DFT results

Crystal, Space group, System, Functional, Remark, Energy of cleavage [J/m²]
Ag1 Ga1 P2 Se6, P-31c, "two-dimensional crystal, 2-layer", r2SCAN+D3(BJ), -, 0.3
NbW2Mo2S10, Cm, "sheet, 1 layer", rVV10, -, 0.5
Br8 Nb3, P-3m1, "two-dimensional crystal, 1 monolayer", r2SCAN+D3(BJ)-ATM, -, 0.2
S4 Sb1 V1, C2/m, "two-dimensional crystal, 1 monolayer", r2SCAN+D3(BJ), -, 0.3
Ca1 O3 Sn2, Pnma, "two-dimensional crystal, 2-layer", HSE06+D3, -, 0.3
F12 Ni1 V2, P-1, "two-dimensional crystal, 2-layer", r2SCAN+rVV10, -, 0.3
Ge1 Sc1 Te4, Cmc21, "two-dimensional crystal, 2-layer", r2SCAN+rVV10, -, 0.4
o-SiP2, Pnma, "two-dimensional crystal, 1 monolayer", r2SCAN+rVV10, -, 0.3
Al1 As1 S1 Si1, P3m1, "two-dimensional crystal, 2-layer", r2SCAN+D3(BJ), -, 0.3
Ba1 Bi2 O4, C2/m, "two-dimensional crystal, 2-layer", PET-OMat-S+D3(BJ) (machine-learned potential), -, 0.4
MnPdTe2, R3m, "sheet, 2 layers", r2SCAN+rVV10, -, 0.4
Ge1 Se3 Ti1, R-3, "two-dimensional crystal, 2-layer", r2SCAN+rVV10, "doubtful: the cells may differ in a second way, such as a distortion that only some of them made, so their differences needn't come from the stated change", 0.2
MnCo2Se6, C2/m, "sheet, 1 layer", rVV10, -, 0.6
S4 Sn1 W1, Cm, "two-dimensional crystal, 4-layer", rVV10, -, 0.4
Br1 Co1 Se1, C2/m, "two-dimensional crystal, 4-layer", r2SCAN+rVV10, -, 0.3
ordered Sn0.8Ge0.2SSe, Cm, "two-dimensional crystal, 1 monolayer", r2SCAN+rVV10, -, 0.3